a free-standing (101) film of 8 cation layers cut from polar orthorhombic (Pca21) HfO2, polar axis c, at +3% biaxial strain, with 1 × (OH⁻ added on the positive face and H⁺ added on the negative face) per 39 Å² cell
functional: HSE06 on r²SCAN+rVV10 geometries
remark: this method missed its lab check; sensitive to the arrangement of H; the k-mesh can miss a band edge
bulk-referenced ionization potential of the positively polarized surface: 8.45 eV
ionization energy from the bulk VBM at the negative polar surface: 6.49 eV